DFT results

MgPt2Zn2Ga2 (R-3m), neutral Ga vacancy, 28-atom cell | HSE | DOS within ~0.4 eV of EF: 0.260 states/eV per atom
CaF2-type nickel disilicide, Zr incorporated on the Ni sublattice, 1 out of 8 | HSE | DOS within ~0.4 eV of EF: 0.298 states/eV per atom
CuPt3Sc2Si4 (P-4m2, tetragonal), neutral antisite Sc on the Pt sublattice (5-fold site), 40 atoms per supercell | r²SCAN | DOS within ~0.4 eV of EF: 0.410 states/eV per atom
Rh9MoTi2 (P4/mmm, tetragonal) | GGA-PBEsol | DOS within ~0.4 eV of EF: 0.712 states/eV per atom